Computed values

tetragonal NbFeNi2(100) slab [#139], 3.6 Å film by HSEsol (remark: doubtful) → work function 4.28 eV
hexagonal ScSe(11-20) slab [#187], 5.4 Å film by r2SCAN+rVV10 → work function 3.25 eV
trigonal Mn2Ga2Ge(10-10) slab [#164], 10.6 Å film by r2SCAN (remark: doubtful) → work function 4.30 eV
monoclinic Ir3Se2Te4(110) slab [#12], 7.7 Å film by N12 → work function 4.72 eV
CaInN, film, in (100) orientation,, about 11 Å thick (on the ordered crystal's own axes) by r2SCAN → work function 3.09 eV
rhombohedral WCo(10-10) slab [#166], 6.2 Å film by HSE06 → work function 4.63 eV
Ti3Ni, film, in (001) orientation,, about 8 Å thick, with Fe for the outermost Ni by PBEsol → work function 4.17 eV
MgZrSn, (001) film, about 8 Å thick (on the ordered crystal's own axes) by LDA → work function 4.44 eV
Hf5C4N, (100) film, about 11 Å thick ({310} on the underlying cubic axes) by PBEsol → work function 3.57 eV
RhPtNiGa [F-43m], (110) surface, 6.3 Å film by PBEsol → work function 5.05 eV
tetragonal LaZr8(001) slab [#139], 9.0 Å film by TASK → work function 3.04 eV
HfZr2Ag, film, in (110) orientation,, about 9 Å thick, with Sc for the outermost Zr by HSE06 → work function 3.19 eV
CrB-type YGe(110) slab [#63], 7.9 Å film by PBEsol → work function 2.45 eV
orthorhombic AgInBi(001) slab [#71], 11.7 Å film by r2SCAN → work function 4.27 eV
MgZnIn, film, in (11-20) orientation,, about 9 Å thick, with Tl for the outermost In by HSE06 → work function 4.06 eV
tetragonal La4Sc(101) slab [#139], 10.7 Å film by HSE06 → work function 2.90 eV
tetragonal BaMg2AgZn(100) slab [#107], 9.1 Å film by r2SCAN+SOC → work function 3.11 eV
cubic AuAg3In8(111) slab [#221], 11.4 Å film by HSE06 (remark: doubtful) → work function 4.02 eV
WMo2O6 [P42/mnm], (100) surface, 7.4 Å film by HSE03 → work function 6.29 eV
Ta2W [P-3m1], (0001) surface, 8.5 Å film by HSE06 → work function 3.78 eV
monoclinic ZrPd6Au2(100) slab [#12], 16.8 Å film by TASK → work function 4.35 eV
tetragonal Pt8In(100) slab [#139], 16.8 Å film by PBEsol → work function 5.27 eV
TiGe2, film, in (0001) orientation,, about 11 Å thick by PBEsol → work function 4.06 eV
Sr2Ag6In [P-3m1], (10-10) surface, 15.9 Å film by r2SCAN → work function 2.78 eV